First-principles data

Task: estimate the PET-OMat-S (machine-learned potential) result for Y6Ni6AlGa2 intermetallic (Immm, orthorhombic).
Answer: polycrystalline shear wave velocity 2.261 km s⁻¹ and Debye characteristic temperature from elastic data 284.9 K

Q: What does PET-OMat-S (machine-learned potential) give for GdY2Ag3In3 (Amm2)?
A: The polycrystalline shear wave velocity is 1.873 km s⁻¹ and the Debye characteristic temperature from elastic data is 217.1 K.